Calculated properties

Task: estimate the r²SCAN result for a Ga atom (bonded to 5 O; 3.95 Å from the defect) at interstitial H (charge -1; as H on metal; nearest metals Zn at 1.6 Å, Ga at 1.7 Å, Zn at 3.0 Å, Zn at 3.2 Å and Ga at 3.3 Å) in a-InGaZnO4 (remark: not checked against measurements; a learned potential made the glass; usually not the lowest form at this charge; without the cell's charged background, about 0.2 eV higher per unit of positive charge; with the core hole its sign may differ).
Answer: initial-state Ga 1s core-level shift (CLS) from the mean Ga binding energy in the defect-free film 0.23 eV and initial-state contribution to the Ga 1s binding energy shift, referenced to the same atom with no defect present 0.07 eV

Q: What does r²SCAN give for a Ga atom (bonded to 4 O; 3.67 Å from the defect) at interstitial H (charge -1; as a hydroxyl; nearest metals Ga at 2.3 Å, Ga at 2.5 Å, Ga at 2.6 Å, Ga at 2.9 Å and Ga at 3.2 Å) in a-Ga2O3 (remark: not checked against measurements; a learned potential made the glass; metals trap two of the electrons, and in HSE06 such forms are almost never as stable as charge +1; includes a lasting rearrangement of the glass; without the cell's charged background, about 0.2 eV higher per unit of positive charge; with the core hole its sign may differ)?
A: The initial-state Ga 1s core-level shift (CLS) from the mean Ga binding energy in the defect-free film is -0.10 eV and the initial-state contribution to the Ga 1s binding energy shift, referenced to the same atom with no defect present is -0.21 eV.